DFT results

Compound, Symmetry, Case, Theory, Remark, Mean electron mass [electron masses]
CdPbO2, P4mm, -, DFT-LDA, doubtful, 0.68
WMoS₃Se, Cm, (100) plane strained biaxially by +1.5%, DFT (PBE), -, 0.55
Zr₂Se₃Te, -, two-dimensional (2D) nanosheet, DFT (PBEsol), doubtful: the gap is so narrow that the bands may be inverted, 0.67
strontium zirconium titanium oxide (Sr₂ZrTiO₆), Amm2, -, DFT (PBEsol), -, 2.71